Simulation summary

formula  symmetry  functional  bulk modulus K [GPa]
Ge5As4  C2/m, monoclinic  r2SCAN  24
Ba3ZnON2  P4/mmm  r2SCAN  64
CaBeSi  P63/mmc  r2SCAN+rVV10  67
rocksalt ScS  Fm-3m, cubic  r2SCAN  107